Calculated properties

When the aqueous equilibrium [Bi(C3H4N2)(H2O)7]³⁺ ⇌ [Bi(C3H4N2)(OH)(H2O)5]²⁺ + H2O + H⁺ (ligand, in any protonation state: imidazole) is calculated with PBE0-D3(BJ)/SMD//B3LYP-D4 with 12 explicit outer waters (remark: the same calculation in ωB97M-V/SMD missed its lab check; the method's mean absolute error on like measurements is 2.2 log units), the −log₁₀ Ka (T = 25 °C) is -0.9.
We ran ωB97M-V/C-PCM//B3LYP-D4 with no outer waters and a literature proton hydration energy on the aqueous equilibrium [Ce(C5H7O2)(H2O)7]²⁺ ⇌ [Ce(C5H7O2)(OH)(H2O)5]⁺ + H2O + H⁺ (ligand, in any protonation state: acetylacetonate) (remark: the same calculation in ωB97M-V/SMD missed its lab check) and found that its −log₁₀ Ka (T = 25 °C) is 8.1.
When the protolytic equilibrium [Au(OH)(H2O)] ⇌ [Au(OH)2]⁻ + H⁺ in aqueous medium is calculated with ωB97M-V/SMD//B3LYP-D4 with 12 explicit outer waters (remark: this method missed its lab check; the method's mean absolute error on like measurements is 1.6 log units), the −log₁₀ Ka (T = 25 °C) is 8.8 and the standard Gibbs energy of reaction (ΔrG°) at 25 °C is 50.3 kJ/mol.
When the protolytic equilibrium [MnO2(OH)2] ⇌ [MnO3(OH)]⁻ + H⁺ in aqueous medium is calculated with ωB97M-V/C-PCM//B3LYP-D4 with no outer waters and a literature proton hydration energy (remark: the same calculation in ωB97M-V/SMD missed its lab check), the −log₁₀ Ka (T = 25 °C) is -1.5.
When C5H12NO2S⁺ = C5H11NO2S + H⁺ in aqueous solution (ligand, in any protonation state: L-methioninate) is calculated with LC-ωPBE-D3(BJ)/SMD//B3LYP-D4 with no outer waters and a literature proton hydration energy (remark: the same calculation in ωB97M-V/SMD missed its lab check; the method's mean absolute error on like measurements is 3.8 log units), the −log₁₀ Ka (T = 25 °C) is 3.4.
When the protolytic equilibrium [Ni(C2H6O7P2)(H2O)4] ⇌ [Ni(C2H5O7P2)(H2O)4]⁻ + H⁺ in aqueous medium (ligand, in any protonation state: 1-hydroxyethane-1,1-diphosphonate) is calculated with ωB97M-V/C-PCM//B3LYP-D4 with no outer waters and a literature proton hydration energy (remark: the same calculation in ωB97M-V/SMD missed its lab check), the −log₁₀ Ka (T = 25 °C) is 7.4.
When the aqueous equilibrium [Co(C6H4O2)(H2O)4] ⇌ [Co(C6H4O2)(OH)(H2O)]⁻ + 2 H2O + H⁺ (ligand, in any protonation state: catecholate) is calculated with PBE0-D3(BJ)/SMD//B3LYP-D4 with no outer waters and a literature proton hydration energy (remark: the same calculation in ωB97M-V/SMD missed its lab check; the method's mean absolute error on like measurements is 4.1 log units), the −log₁₀ Ka (T = 25 °C) is 10.2.
We ran r2SCAN-D4/SMD//B3LYP-D4 with 12 explicit outer waters on the aqueous-phase reaction C5H11NO2S = C5H10NO2S⁻ + H⁺ (ligand, in any protonation state: L-methioninate) (remark: the method's mean absolute error on like measurements is 2.0 log units) and found that its −log₁₀ Ka (T = 25 °C) is 8.0.
When [MoO2(O2)(OH)]⁻ = [MoO3(O2)]²⁻ + H⁺ (aqueous) (ligand, in any protonation state: peroxide) is calculated with ωB97M-V/SMD//B3LYP-D4 with no outer waters and a literature proton hydration energy (remark: this method missed its lab check; the method's mean absolute error on like measurements is 4.1 log units), the −log₁₀ Ka (T = 25 °C) is 11.0 and the standard Gibbs energy of reaction (ΔrG°) at 25 °C is 62.5 kJ/mol.
When [TeO(HO2)(OH)4]⁻ = [TeO2(HO2)(OH)3]²⁻ + H⁺ (aqueous) (ligand, in any protonation state: peroxide) is calculated with PBE0-D3(BJ)/SMD//B3LYP-D4 with 12 explicit outer waters (remark: the same calculation in ωB97M-V/SMD missed its lab check; the method's mean absolute error on like measurements is 2.2 log units), the −log₁₀ Ka (T = 25 °C) is 8.7.
We ran DLPNO-CCSD(T)/CBS//B3LYP-D4 plus ωB97M-V/SMD solvation with no outer waters and a literature proton hydration energy on the loss of H⁺ from [Pd(C2H3N3)(H2O)3]²⁺ to form [Pd(C2H3N3)(OH)(H2O)2]⁺ in aqueous solution (ligand, in any protonation state: 1,2,4-triazole) (remark: the same calculation in ωB97M-V/SMD missed its lab check; the method's mean absolute error on like measurements is 4.4 log units) and found that its −log₁₀ Ka (T = 25 °C) is 0.2.
We ran ωB97M-V/SMD//B3LYP-D4 with 12 explicit outer waters on the aqueous equilibrium [Cr(OH)3(H2O)3] ⇌ [Cr(OH)4(H2O)2]⁻ + H⁺ (remark: this method missed its lab check; the method's mean absolute error on like measurements is 1.6 log units) and found that its −log₁₀ Ka (T = 25 °C) is 8.7 and its standard Gibbs energy of reaction (ΔrG°) at 25 °C is 49.4 kJ/mol.
We ran PBE0-D3(BJ)/SMD//B3LYP-D4 with 12 explicit outer waters on the aqueous equilibrium [Sb(OH)5(H2O)] ⇌ [Sb(OH)6]⁻ + H⁺ (remark: the same calculation in ωB97M-V/SMD missed its lab check; the method's mean absolute error on like measurements is 2.2 log units) and found that its −log₁₀ Ka (T = 25 °C) is 3.5.
When the aqueous equilibrium [Ce(SO4)2(H2O)6]⁻ ⇌ [Ce(SO4)2(OH)(H2O)5]²⁻ + H⁺ (ligand, in any protonation state: sulfate) is calculated with ωB97M-V/SMD//B3LYP-D4 with no outer waters and a literature proton hydration energy (remark: this method missed its lab check; the method's mean absolute error on like measurements is 4.1 log units), the −log₁₀ Ka (T = 25 °C) is 13.6 and the standard Gibbs energy of reaction (ΔrG°) at 25 °C is 77.7 kJ/mol.
When [OsO4](aq) + H2O ⇌ [OsO4(OH)]⁻(aq) + H⁺(aq) is calculated with PBE0-D3(BJ)/SMD//B3LYP-D4 with no outer waters and a literature proton hydration energy (remark: the same calculation in ωB97M-V/SMD missed its lab check; the method's mean absolute error on like measurements is 4.1 log units), the −log₁₀ Ka (T = 25 °C) is 18.9.
When the loss of H⁺ from [Cd(C6H5N3)(H2O)5]²⁺ to form [Cd(C6H4N3)(H2O)5]⁺ in aqueous solution (ligand, in any protonation state: benzotriazole) is calculated with PBE0-D3(BJ)/SMD//B3LYP-D4 with no outer waters and a literature proton hydration energy (remark: the same calculation in ωB97M-V/SMD missed its lab check; the method's mean absolute error on like measurements is 4.1 log units), the −log₁₀ Ka (T = 25 °C) is 6.2.
When [MoO3(OH)]⁻ = [MoO4]²⁻ + H⁺ (aqueous) is calculated with ωB97M-V/SMD//B3LYP-D4 with 12 explicit outer waters plus a DLPNO-CCSD(T) correction found without them (remark: the same calculation in ωB97M-V/SMD missed its lab check; the method's mean absolute error on like measurements is 1.9 log units), the −log₁₀ Ka (T = 25 °C) is 6.5.
When the loss of H⁺ from [RuF(H2O)5]²⁺ to form [RuF(OH)(H2O)4]⁺ in aqueous solution is calculated with r2SCAN-D4/SMD//B3LYP-D4 with 12 explicit outer waters (remark: the same calculation in ωB97M-V/SMD missed its lab check; the method's mean absolute error on like measurements is 2.6 log units), the −log₁₀ Ka (T = 25 °C) is 1.0.
We ran PBE0-D3(BJ)/SMD//B3LYP-D4 with 12 explicit outer waters on the acid ionization of [WO(C4H4O6)(OH)2(H2O)] to [WO2(C4H4O6)(OH)]⁻ and H⁺ with loss of H2O in aqueous solution (ligand, in any protonation state: L-tartrate) (remark: the same calculation in ωB97M-V/SMD missed its lab check; the method's mean absolute error on like measurements is 2.2 log units) and found that its −log₁₀ Ka (T = 25 °C) is -1.2.
We ran LC-ωPBE-D3(BJ)/SMD//B3LYP-D4 with no outer waters and a literature proton hydration energy on the aqueous equilibrium [VO2(H3PO4)(H2O)3]⁺ ⇌ [VO2(H2PO4)(H2O)3] + H⁺ (ligand, in any protonation state: phosphate) (remark: the same calculation in ωB97M-V/SMD missed its lab check; the method's mean absolute error on like measurements is 4.1 log units) and found that its −log₁₀ Ka (T = 25 °C) is -3.6.
When the aqueous equilibrium [Co(H2PO4)(H2O)5]²⁺ ⇌ [Co(HPO4)(H2O)5]⁺ + H⁺ (ligand, in any protonation state: phosphate) is calculated with ωB97M-V/SMD//B3LYP-D4 with no outer waters and a literature proton hydration energy (remark: this method missed its lab check; the method's mean absolute error on like measurements is 4.1 log units), the −log₁₀ Ka (T = 25 °C) is -3.1 and the standard Gibbs energy of reaction (ΔrG°) at 25 °C is -17.8 kJ/mol.
We ran ωB97M-V/SMD//B3LYP-D4 with 12 explicit outer waters on the ionization equilibrium AgCl(H2O)3 ⇄ H⁺ + AgCl(OH)⁻ + 2 H2O in aqueous medium (remark: this method missed its lab check; the method's mean absolute error on like measurements is 1.6 log units) and found that its −log₁₀ Ka (T = 25 °C) is 11.4 and its standard Gibbs energy of reaction (ΔrG°) at 25 °C is 65.3 kJ/mol.
When the protolytic equilibrium [Cu(CH2N5)(H2O)] ⇌ [Cu(CH2N5)(OH)]⁻ + H⁺ in aqueous medium (ligand, in any protonation state: 5-aminotetrazolate) is calculated with DLPNO-CCSD(T)/CBS//B3LYP-D4 plus ωB97M-V/SMD solvation with no outer waters and a literature proton hydration energy (remark: the same calculation in ωB97M-V/SMD missed its lab check; the method's mean absolute error on like measurements is 4.4 log units), the −log₁₀ Ka (T = 25 °C) is 8.0.
We ran PBE0-D3(BJ)/SMD//B3LYP-D4 with 12 explicit outer waters on the loss of H⁺ from [Sn(C3H4N2)(H2O)3]²⁺ to form [Sn(C3H4N2)(OH)(H2O)2]⁺ in aqueous solution (ligand, in any protonation state: pyrazole) (remark: the same calculation in ωB97M-V/SMD missed its lab check; the method's mean absolute error on like measurements is 2.2 log units) and found that its −log₁₀ Ka (T = 25 °C) is 0.4.
When the loss of H⁺ from [TiO(C2H4O2)(H2O)4]²⁺ to form [TiO(C2H3O2)(H2O)4]⁺ in aqueous solution (ligand, in any protonation state: acetate) is calculated with ωB97M-V/C-PCM//B3LYP-D4 with no outer waters and a literature proton hydration energy (remark: the same calculation in ωB97M-V/SMD missed its lab check), the −log₁₀ Ka (T = 25 °C) is -12.2.
We ran DLPNO-CCSD(T)/CBS//B3LYP-D4 plus ωB97M-V/SMD solvation with no outer waters and a literature proton hydration energy on the aqueous equilibrium [Sn(C2H3N3)(H2O)3]²⁺ ⇌ [Sn(C2H3N3)(OH)(H2O)2]⁺ + H⁺ (ligand, in any protonation state: 1,2,4-triazole) (remark: the same calculation in ωB97M-V/SMD missed its lab check; the method's mean absolute error on like measurements is 4.4 log units) and found that its −log₁₀ Ka (T = 25 °C) is 0.3.
When the solution-phase ionization [VO2F2]⁻ + H2O ⇄ [VO2F2(OH)]²⁻ + H⁺ (solvent: water) is calculated with PBE0-D3(BJ)/SMD//B3LYP-D4 with 12 explicit outer waters (remark: the same calculation in ωB97M-V/SMD missed its lab check; the method's mean absolute error on like measurements is 2.2 log units), the −log₁₀ Ka (T = 25 °C) is 8.4.
We ran ωB97M-V/C-PCM//B3LYP-D4 with no outer waters and a literature proton hydration energy on the protolytic equilibrium [Zn(C3H2O4)(H2O)4] ⇌ [Zn(C3H2O4)(OH)(H2O)3]⁻ + H⁺ in aqueous medium (ligand, in any protonation state: malonate) (remark: the same calculation in ωB97M-V/SMD missed its lab check) and found that its −log₁₀ Ka (T = 25 °C) is 11.4.
We ran PBE0-D3(BJ)/SMD//B3LYP-D4 with 12 explicit outer waters on the protolytic equilibrium [Sb(C6H4O2)(OH)(H2O)] ⇌ [Sb(C6H4O2)(OH)2]⁻ + H⁺ in aqueous medium (ligand, in any protonation state: catecholate) (remark: the same calculation in ωB97M-V/SMD missed its lab check; the method's mean absolute error on like measurements is 2.2 log units) and found that its −log₁₀ Ka (T = 25 °C) is 4.6.
When the aqueous equilibrium [ScF(H2O)5]²⁺ ⇌ [ScF(OH)(H2O)4]⁺ + H⁺ is calculated with DLPNO-CCSD(T)/CBS//B3LYP-D4 plus ωB97M-V/SMD solvation with no outer waters and a literature proton hydration energy (remark: the same calculation in ωB97M-V/SMD missed its lab check; the method's mean absolute error on like measurements is 4.4 log units), the −log₁₀ Ka (T = 25 °C) is 3.6.
We ran r2SCAN-D4/SMD//B3LYP-D4 with 12 explicit outer waters on the aqueous deprotonation reaction [Ga(C2H6O7P2)(H2O)4]⁺ → [Ga(C2H6O7P2)(OH)(H2O)3] + H⁺ (ligand, in any protonation state: 1-hydroxyethane-1,1-diphosphonate) (remark: the same calculation in ωB97M-V/SMD missed its lab check; the method's mean absolute error on like measurements is 2.6 log units) and found that its −log₁₀ Ka (T = 25 °C) is 4.0.
When the protolytic equilibrium [ZrF(OH)3(H2O)2] ⇌ [ZrF(OH)4(H2O)]⁻ + H⁺ in aqueous medium is calculated with PBE0-D3(BJ)/SMD//B3LYP-D4 with no outer waters and a literature proton hydration energy (remark: the same calculation in ωB97M-V/SMD missed its lab check; the method's mean absolute error on like measurements is 4.1 log units), the −log₁₀ Ka (T = 25 °C) is 10.5.